Computed values

aqueous Si–N bond cleavage by F⁻ at a Si(NH2)-NH corner site of the Si4(NH)6 cage model of silicon nitride (other corners H-terminated), 3 added explicit waters, c(etchant) = 1 mol/L, along the associative path
functional: r²SCAN-D4/SMD//B3LYP-D4
remark: this method missed its lab check; ωB97M-V's Si-N barriers are far below those from measured etch rates
Gibbs energy of activation at 25 °C taken as the largest increase from the reactants or any preceding minimum: 50.0 kJ/mol
log10(k_Eyring/s⁻¹) per bond at 25 °C with 1 mol/L etchant: 4.0